crystal  symmetry  case  functional  remark  defect formation enthalpy ΔHf [eV]
Sc4SiTe3  P2/c  neutral Si vacancy, 32-atom cell, from the pure elements  DFT (r2SCAN)  -  3.3
tetragonal Co8Ta3Ti  P-4m2, tetragonal  neutral tantalum vacancy (V(Ta)) (next to 12 Co and 4 Ta), 24-site supercell, all Δμ = 0 relative to the elemental phases  r2SCAN+rVV10  doubtful: it includes the strain energy of another functional's geometry  2.6
rhombohedral ZnSc3Ca3S8  R-3m, rhombohedral  neutral sulfur self-interstitial (S(i)), 60-site supercell, all Δμ = 0 relative to the elemental phases  PET-OMAD-S (machine-learned potential)  -  1.0
triclinic Sc6GeAs2Te3  P-1, triclinic  neutral tellurium-on-scandium antisite defect (Te(Sc)) (next to 1 As, 2 Ge and 3 Te), 36-site supercell, all Δμ = 0 relative to the elemental phases  DFT (r2SCAN)  -  3.6
ScHfIrRh  F-43m  neutral Ir-on-Hf antisite, 32-atom cell, from the pure elements  hybrid DFT (HSE06)  doubtful: it includes the strain energy of another functional's geometry  1.8
Hg3Zn3S4Se2  Pmm2  neutral H interstitial, 24-atom cell, from the pure elements  DFT-LDA  doubtful: it includes the strain energy of another functional's geometry  1.0
tetragonal TiZr2Mg2  I4/mmm, tetragonal  neutral magnesium vacancy (V(Mg)), 65-site supercell, all Δμ = 0 relative to the elemental phases  PET-OMat-S (machine-learned potential)  -  1.2
orthorhombic SnCdKCs  Amm2, orthorhombic  neutral potassium vacancy (V(K)), 32-site supercell, all Δμ = 0 relative to the elemental phases  DFT (r2SCAN)  -  1.0
Pb6SSe3Te2  P4mm  neutral Se-on-Te antisite (site 1 of 2), 24-atom cell, from the pure elements  DFT (PBEsol)  -  -0.4
rhombohedral CoCdC2O6  R-3, rhombohedral  neutral cadmium-on-cobalt antisite defect (Cd(Co)), 40-site supercell, all Δμ = 0 relative to the elemental phases  DFT (PBEsol)  doubtful  -1.1
InGa2Al2N5  I4mm  neutral In vacancy, 50-atom cell, from the pure elements  DFT (r2SCAN)  -  3.7
tetragonal InY4Se3  I4/mmm, tetragonal  neutral indium vacancy (V(In)), 32-site supercell, all Δμ = 0 relative to the elemental phases  DFT-LDA  doubtful: it includes the strain energy of another functional's geometry  2.4
monoclinic Nb4AsP3  Pc, monoclinic  neutral niobium vacancy (V(Nb)) (next to 2 As and 4 P), 32-site supercell, all Δμ = 0 relative to the elemental phases  DFT (PBEsol)  -  4.5
NbMo2ReS8  Pmm2  neutral Mo vacancy (site 1 of 2), 24-atom cell, from the pure elements  DFT (r2SCAN)  doubtful: it includes the strain energy of another functional's geometry  5.5
Hf4ZrSe6Te4  P3m1  neutral Te vacancy (site 3 of 4), 45-atom cell, from the pure elements  HSE06+D3(BJ)  doubtful: it includes the strain energy of another functional's geometry  3.2
In3Sn  P4/mmm  neutral In vacancy (site 1 of 2), 32-atom cell, In-rich  DFT-LDA  doubtful  0.4
SbP5  Cm  neutral P vacancy (site 4 of 5), 60-atom cell, Sb-rich  DFT-LDA  doubtful: it includes the strain energy of another functional's geometry  1.4
monoclinic AlGa3P2Sb2  Pm, monoclinic  neutral phosphorus-on-antimony antisite defect (P(Sb)) (next to 4 Ga), 32-site supercell, all Δμ = 0 relative to the elemental phases  optB88-vdW  doubtful: it includes the strain energy of another functional's geometry  -0.9
tetragonal La4CaTe5  I4/mmm, tetragonal  neutral lanthanum-on-calcium antisite defect (La(Ca)), 50-site supercell, all Δμ = 0 relative to the elemental phases  MS-PBEl  doubtful: it includes the strain energy of another functional's geometry  0.1
tetragonal Al4Au3MgSr2  P-4m2, tetragonal  neutral strontium self-interstitial (Sr(i)), 30-site supercell, all Δμ = 0 relative to the elemental phases  r2SCAN+D3(BJ)-ATM  -  2.8
tetragonal Sn3Mg4Ba2Sb  P-4m2, tetragonal  neutral antimony vacancy (V(Sb)), 40-site supercell, all Δμ = 0 relative to the elemental phases  DFT (PBEsol)  -  1.5
Mg3Y2Si3N8  Pm  neutral N vacancy (site 1 of 6), 32-atom cell, from the pure elements  PET-OMat-S (machine-learned potential)  -  2.6
orthorhombic CuYSrS3  Cmcm, orthorhombic  neutral strontium-on-yttrium antisite defect (Sr(Y)), 36-site supercell, all Δμ = 0 relative to the elemental phases  r2SCAN+D3(BJ)-ATM  -  2.2
triclinic CdPb3SSe3  P1, triclinic  neutral selenium-on-sulfur antisite defect (Se(S)), 32-site supercell, all Δμ = 0 relative to the elemental phases  PET-OMAD-S (machine-learned potential)  -  0.0